1. polar dissociation of an isolated InCl(NH2) molecule to In(NH2)⁺ and Cl⁻ by electron impact: B2GP-PLYP-D3(BJ)//ωB97X-D3(BJ) (remark: not checked against measurements) thermodynamic threshold energy at 0 K 6.53 eV
2. dissociative ionization channel e⁻ + FNO2 → FNO⁺ + O + 2e⁻ (gas phase, cation as an ion–neutral complex): ωB97M-V//ωB97X-D3(BJ) (remark: not checked against measurements) thermodynamic threshold energy at 0 K 14.72 eV
3. gas-phase dipolar dissociation e⁻ + GeBr → Ge⁺ + Br⁻ + e⁻: PBE0-D3(BJ)//ωB97X-D3(BJ) (remark: not checked against measurements) thermodynamic threshold energy at 0 K 8.14 eV
4. gas-phase dissociative ionization e⁻ + i-C4H10 → tBu + H⁺ + 2 e⁻, parent molecule: isobutane: r2SCAN-D4//ωB97X-D3(BJ) thermodynamic threshold energy at 0 K 17.38 eV
5. gas-phase dissociative electron attachment e⁻ + WO(NMe2)2 → W(NMe2)2 + O⁻: ωB97M-V//ωB97X-D3(BJ) (remark: not checked against measurements; a ground state's spin is unsure) thermodynamic threshold energy at 0 K 6.33 eV
6. e⁻ + H2O2 → [OH]⁻ + OH (DEA, gas phase), parent molecule: hydrogen peroxide: ωB97M-V//ωB97X-D3(BJ) (remark: not checked against measurements) thermodynamic threshold energy at 0 K 0.36 eV
7. gas-phase dissociative electron attachment e⁻ + GeMe3(NCO) → GeMe3⁻ + NCO: r2SCAN-D4//ωB97X-D3(BJ) (remark: not checked against measurements) thermodynamic threshold energy at 0 K 3.24 eV
8. gas-phase dissociative ionization e⁻ + GeH2(OMe2) → GeH2⁺ (as loosely held pieces) + Me2O + 2 e⁻: ωB97M-V//ωB97X-D3(BJ) (remark: not checked against measurements) thermodynamic threshold energy at 0 K 9.42 eV
9. the gas-phase dissociative ionization e⁻ + BO(OH) → B(OH) + O⁺ + 2 e⁻: ωB97M-V//ωB97X-D3(BJ) (remark: not checked against measurements) thermodynamic threshold energy at 0 K 21.42 eV
10. gas-phase dissociative ionization e⁻ + Ti(NMe2)(OH) → Ti(NMe2)⁺ + OH + 2 e⁻: r2SCAN-D4//ωB97X-D3(BJ) (remark: not checked against measurements) thermodynamic threshold energy at 0 K 11.06 eV
11. gas-phase dissociative ionization e⁻ + TeEtCl → TeEt + Cl⁺ + 2 e⁻: B2GP-PLYP-D3(BJ)//ωB97X-D3(BJ) (remark: not checked against measurements) thermodynamic threshold energy at 0 K 15.49 eV
12. gas-phase electron-impact dissociative ionization e + GaH2(NiPr2) → GaH(NiPr2)⁺ + H + 2e: ωB97M-V//ωB97X-D3(BJ) (remark: not checked against measurements) thermodynamic threshold energy at 0 K 9.31 eV